DFT results

We ran DFT-r2SCAN on LaZnGa (P63/mmc) (remark: without LO-TO splitting) and found that its top optical phonon is 193 cm⁻¹.